Simulation summary

Within HSE06 ΔSCF on r2SCAN geometries, a substitutional Be impurity adjacent to a substitutional Sn impurity in cubic diamond (C) (charge 0, atom: Sn with 6 C at 1.96 to 2.30 Å and 1 Be at 2.06 Å, part of the defect) (remark: such values missed their lab check, which had only other elements; one k-point can split like atoms by about 0.3 eV) is found to have a Sn 3d BE shift referenced to the tin-on-carbon defect with charge 0 of 0.34 eV.